Simulation summary

With HSE06, we obtain for Ba(BF<sub>4</sub>)<sub>2</sub> (C2/m, No. 12) a calculated E<sub>g</sub> of 10.8 eV.

With r2SCAN+rVV10, we obtain for Pa<sub>2</sub>CS<sub>3</sub> (Ibam, No. 72) a magnetization M of 0.0 μB/atom.

With r2SCAN+rVV10, we obtain for CuInGeSe4 (I-4) a density ρ of 5.52 g/cm3, an energy relative to competing phases of -6 meV atom⁻¹ and an E<sub>coh</sub> per atom of 3.54 eV per atom.

With r2SCAN, we obtain for zircon-type LuVO4 (I41/amd) a high-frequency dielectric constant of 4.14, a lowest Γ-point optical vibrational wavenumber of 97 cm-1, a maximum phonon frequency ω<sub>max</sub> at Γ (with NAC) of 972 cm-1 and a mean polar phonon frequency of 212 cm-1.